Calculated properties

Calculations on the band of the O-H stretch of hydrogen-bonded OH bonded to Si (one mode per cell) at the reacting site after the step O-Hf(C5H5)(OH)2* + H2O → O-Hf(OH)3* + CpH (earlier: HfCp(NMe2)3 binds at O-H and loses NMe2 as HNMe2, then H2O replaces the grafted group's NMe2 with OH, releasing HNMe2 (twice)) on α-cristobalite SiO2(101) with a single-silanol density of 4.9 nm⁻² (cell area 1.6 nm²) with rev-vdW-DF2 (remark: not checked against measurements; the product may have lower forms) yield an IR intensity per cell with the field normal to the surface of 430 km/mol. With HSE06-D3(BJ), we obtain for the band of the wag of NH2 bonded to Al (the lower in wavenumber of 2 such; one mode per cell) at the reacting site after the step N-H* + HfCl4 → N-HfCl3* + HCl on NH2/H-terminated AlN(10-10) (one NH2 on each surface Al, one H on each surface N) (cell area 0.9 nm²) (remark: not checked against measurements; this method's intensities are noisy here, and weak ones by twofold or more; the product may have lower forms; less sure, as it couples to atoms that were held) an IR intensity per cell with the field normal to the surface of 7.3 km/mol. With GGA-PBEsol, we obtain for the band of the antisymmetric Ru-C stretch of CH bonded to two C and Ru (mixed with the skeletal bend at CH bonded to two C and Ru; 2 modes per cell) at the reacting site after the step RuCp2 → Ru(C5H5)* + C5H5* on bare Al(111) (1.1 nm² cell) (remark: not checked against measurements; the product may have lower forms) an IR intensity per cell with the field normal to the surface of 0.1 km/mol. With GGA-PBEsol, we obtain for the band of the Zr-O stretch of OH bonded to In and Zr (one mode per cell) at the reacting site before the step O-ZrCl3* + H2O → O-ZrCl2(OH)* + HCl (earlier: ZrCl4 binds at O-H and loses Cl as HCl) on a-InGaZnO4 (6.9 OH/nm²) (cell area 1.2 nm²) (remark: not checked against measurements; one small patch, and a learned potential made the glass; other bonds also changed, which the equation doesn't show; less sure, as it couples to atoms that were held; rough, from few k-points) an infrared band strength per cell, summed over the two in-plane axes of 330 km/mol. With GGA-PBEsol, we obtain for the band of the rock of CH3 bonded to C (mixed with the O-C stretch of CH bonded to two C and O; the 2nd highest in wavenumber of 4 such; one mode per cell) at the reacting site after the step AlMe2(OiPr) → AlMe(OiPr)* + Me* on bare Ru(0001) (1.0 nm² cell) (remark: not checked against measurements; the product may have lower forms) an IR intensity per cell with the field normal to the surface of 9.3 km/mol. Calculations on the band of the bend of OH bonded to two Al (the highest in wavenumber of 3 such; one mode per cell) at the reacting site after the step O-SiMe3* + TiCl4 → O-TiCl3* + SiMe3Cl (earlier: SiMe3(NMe2) binds at O-H and loses NMe2 as HNMe2) on α-Al2O3(0001) (hydroxylated, bridging OH: 15.3 nm⁻²) (cell area 1.4 nm²) with r²SCAN+rVV10 (remark: not checked against measurements; the product may have lower forms) yield an IR intensity per cell with the field normal to the surface of 31 km/mol. Calculations on the band of the antisymmetric Si-N stretch of NH bonded to two Si (one mode per cell) at the reacting site after the step Mo(CO)6 → Mo(CO)5* + CO on β-Si3N4(0001) with 6.0 NH2 and 6.0 NH per nm² (1.5 nm² cell) with GGA-PBEsol (remark: not checked against measurements; the product may have lower forms; less sure, as it couples to atoms that were held) yield an IR intensity per cell with the field normal to the surface of 1.1 km/mol. With r²SCAN+rVV10, we obtain for the band of the rock of CH3 bonded to N (the 2nd highest in wavenumber of 3 such; one mode per cell) at the reacting site before the step NMe2* + H* → HNMe2 (earlier: HNMe2 dissociates at a bond to H) on pristine Rh(111) slab (cell area 1.0 nm²) (remark: not checked against measurements) an IR intensity per cell with the field normal to the surface of 0.0 km/mol. With r²SCAN+rVV10, we obtain for the band of the bend of CH bonded to two C (mixed with the bend of CH bonded to two C and two Co; the highest in wavenumber of 3 such; one mode per cell) at the reacting site after the step aniline → NHPh* + H* (aniline dissociates at a bond to H) on pristine Co(0001) slab (cell area 0.8 nm²) (remark: not checked against measurements; the product may have lower forms) an IR intensity per cell with the field normal to the surface of 0.3 km/mol. Calculations on the band of the Hf-Cl stretch of Cl bonded to Hf (the lower in wavenumber of 2 such; one mode per cell) at the reacting site after the step S-H* + HfCl4 → S-HfCl3* + HCl on Ge(100)-(2×1), with one SH and one H on each dimer, and every SH on the same side of the row (1.3 nm² cell) with r²SCAN+rVV10 (remark: not checked against measurements; the product may have lower forms) yield an IR intensity per cell with the field normal to the surface of 0.3 km/mol. With r²SCAN+rVV10, we obtain for the band of the rock of CH3 bonded to Si (the highest in wavenumber of 3 such; 3 modes per cell) at the reacting site after the step SiMe3(NMe2) → SiMe3* + NMe2* on O/W(110) (2×1), 0.5 ML in threefold hollow sites (cell area 1.1 nm²) (remark: not checked against measurements; the product may have lower forms) an IR intensity per cell with the field normal to the surface of 56 km/mol. With GGA-PBEsol, we obtain for the band of the symmetric C-H stretch of CH3 bonded to Ir (one mode per cell) at the reacting site before the step Me* → CH2* + H* (earlier: Me is adsorbed alone) on bare Ir(111) (1.0 nm² cell) (remark: not checked against measurements) an IR intensity per cell with the field normal to the surface of 1.9 km/mol.